Computed values

compound & space group & system & functional & remark & initial slope dρ_H/dB of the ordinary Hall resistivity for B ∥ a at 295 K (negative if electron-like) [×10⁻¹⁰ m³/C] & weak-field ordinary Hall coefficient at 295 K with the magnetic field along the b axis [×10⁻¹⁰ m³/C] & initial slope dρ_H/dB of the ordinary Hall resistivity at 295 K for B ∥ c (negative if electron-like) [×10⁻¹⁰ m³/C] & orientation-averaged normal Hall coefficient at 295 K (low field, negative for n-type conduction) [×10⁻¹⁰ m³/C] \\
\hline
Pd2As & Cmc2_1 & relaxed using the r2SCAN functional, a the shortest axis and b the longest & HSE06 + Boltzmann transport with a constant relaxation time & the same calculation in r2SCAN missed its lab check on Hall coefficients for a constant mean free path & -14.0 & 1.81 & 1.29 & -3.63 \\